First-principles data

## bare W(110), reaction MoCl5 → MoCl5* (between the inhibitors) at a full inhibitor layer of hexanethiol (bound by HexSH → C6H13S* + ½ H2; 6.1 per nm²), less one molecule per cell,, 1.48 nm² cell, gas at 10 Pa
transition-state theory on optB88-vdW//r2SCAN+rVV10 results
remark: not checked against measurements; each molecule is taken to wait as the bound ion; from a constrained structure, not a true saddle; the adsorbed precursor is ionized, so this holds only at about one per cell; the inhibitors move aside, over an unknown barrier; the reference layer relaxed to a lower form; the top may be a constrained point on the way into the layer; with estimated vibrations
log10 of the net rate per site in s⁻¹ at 250 °C, for this reaction in the absence of competing ones: -1.5
log10 of the net rate per site in s⁻¹ at 400 °C, for this reaction in the absence of competing ones: 1.0
log10 of the net rate per site in s⁻¹ at 550 °C, for this reaction in the absence of competing ones: 0.8

## amorphous Si3N4 with 4.3 NH2 and 4.3 NH per nm², reaction toluidine → C7H8N* + H* (by N-H scission, opening one of the surface's Si-N bonds; toluidine = p-toluidine), 1.16 nm² cell, gas at 10 Pa
transition-state theory on r2SCAN+rVV10 results
remark: this method missed its lab check on sticking probabilities; its edge-sharing tetrahedra may be unusually reactive; one patch of a glass that a learned potential made; the slab has a lower form
log10 of the net rate per site in s⁻¹ at 150 °C, for this reaction in the absence of competing ones: -10.2
log10 of the net rate per site in s⁻¹ at 250 °C, for this reaction in the absence of competing ones: -8.6
log10 of the net rate per site in s⁻¹ at 350 °C, for this reaction in the absence of competing ones: -7.5
log10 of the net rate per site in s⁻¹ at 450 °C, for this reaction in the absence of competing ones: -6.8

## dried amorphous SiO₂ with 1.4 × 10¹⁴ free OH/cm² and strained, exposed surface Si, reaction [C6H5N]H* + MoCl5 → [C6H5N]MoCl4* + HCl at a full inhibitor layer of aniline (bound by aniline → C6H6N* + H*; 1.4 per nm²), 1.45 nm² surface unit cell, gas-phase pressure of 10 Pa
transition-state theory on HSE06-D3(BJ)//r2SCAN+rVV10 results
remark: not checked against measurements; its electronic state is in doubt; one patch of a glass that a learned potential made; the slab has a lower form; with estimated vibrations
log10 of the net rate per site in s⁻¹ at 250 °C, for this reaction in the absence of competing ones: -7.2
log10 of the net rate per site in s⁻¹ at 400 °C, for this reaction in the absence of competing ones: -5.7
log10 of the net rate per site in s⁻¹ at 550 °C, for this reaction in the absence of competing ones: -4.7

## bare Ru(0001), reaction Hf(NMe2)4 → C8H23HfN4* + H* (by C-H scission; Hf(NMe2)4 = tetrakis(dimethylamido)hafnium) at a full inhibitor layer of aniline (bound by aniline → C6H6N* + ½ H2; 1.9 per nm²), less one molecule per cell,, 1.57 nm² cell, gas at 10 Pa
transition-state theory on rev-vdW-DF2//r2SCAN+rVV10 results
remark: not checked against measurements; with estimated vibrations
log10 of the net rate per site in s⁻¹ at 150 °C, for this reaction in the absence of competing ones: 4.1
log10 of the net rate per site in s⁻¹ at 250 °C, for this reaction in the absence of competing ones: 4.1
log10 of the net rate per site in s⁻¹ at 350 °C, for this reaction in the absence of competing ones: 4.0

## amorphous Al₂O₃ surface with an OH density of 7.2 nm⁻², reaction Mo(CO)6 → Mo(CO)5* + CO at a full inhibitor layer of 1,3-dimethylimidazol-2-ylidene (bound by IMe → IMe*; 0.9 per nm²), 1.11 nm² surface unit cell, gas-phase pressure of 10 Pa
transition-state theory on r2SCAN+rVV10 results
remark: not checked against measurements; one patch of a glass that a learned potential made; the slab has a lower form; with estimated vibrations
log10 of the net rate per site in s⁻¹ at 150 °C, for this reaction in the absence of competing ones: -3.6
log10 of the net rate per site in s⁻¹ at 250 °C, for this reaction in the absence of competing ones: -2.9
log10 of the net rate per site in s⁻¹ at 350 °C, for this reaction in the absence of competing ones: -2.4

## pristine Mo(110), reaction Mo(PhEt)2 → C16H19Mo* + H* (by C-H scission; Mo(PhEt)2 = bis(ethylbenzene)molybdenum) at a full inhibitor layer of butanethiol (bound by BuSH → C4H9S* + ½ H2; 5.9 per nm²), 1.54 nm² surface unit cell, gas-phase pressure of 10 Pa
transition-state theory on rev-vdW-DF2//r2SCAN+rVV10 results
remark: not checked against measurements; a structure isn't fully relaxed; from a constrained structure, not a true saddle; the final products' energy is unknown; the inhibitors move aside, over an unknown barrier; with estimated vibrations
log10 of the net rate per site in s⁻¹ at 150 °C, for this reaction in the absence of competing ones: -51.4
log10 of the net rate per site in s⁻¹ at 250 °C, for this reaction in the absence of competing ones: -42.0
log10 of the net rate per site in s⁻¹ at 350 °C, for this reaction in the absence of competing ones: -35.6

## amorphous HfO₂ surface with an OH density of 6.7 nm⁻², reaction O-H* + Mo(C6H6)2 → O-Mo(C6H6)(C6H6·H)*, 1.19 nm² surface unit cell, gas-phase pressure of 10 Pa
transition-state theory on rev-vdW-DF2//r2SCAN+rVV10 results
remark: this method missed its lab check on sticking probabilities; a lower path may exist; a structure isn't fully relaxed; one patch of a glass that a learned potential made; the product can fall back, so it assumes a further step that takes 1 s; with estimated vibrations
log10 of the net rate per site in s⁻¹ at 150 °C, for this reaction in the absence of competing ones: -13.2
log10 of the net rate per site in s⁻¹ at 250 °C, for this reaction in the absence of competing ones: -13.1
log10 of the net rate per site in s⁻¹ at 350 °C, for this reaction in the absence of competing ones: -13.1
log10 of the net rate per site in s⁻¹ at 450 °C, for this reaction in the absence of competing ones: -13.1

## TiN (100), bare, reaction MoCl5 → MoCl4* + Cl* at a full inhibitor layer of pyridine (bound by pyridine → C5H4N* + ½ H2; 4.5 per nm²), 1.78 nm² surface unit cell, gas-phase pressure of 10 Pa
transition-state theory on rev-vdW-DF2//r2SCAN+rVV10 results
remark: not checked against measurements; each molecule is taken to wait as the bound ion; from a constrained structure, not a true saddle; its electronic state is in doubt; the adsorbed precursor is ionized, so this holds only at about one per cell; the product can fall back, so it assumes a further step that takes 1 s; the top may be a constrained point on the way into the layer; with estimated vibrations
log10 of the net rate per site in s⁻¹ at 250 °C, for this reaction in the absence of competing ones: -2.5
log10 of the net rate per site in s⁻¹ at 400 °C, for this reaction in the absence of competing ones: -2.5
log10 of the net rate per site in s⁻¹ at 550 °C, for this reaction in the absence of competing ones: -4.0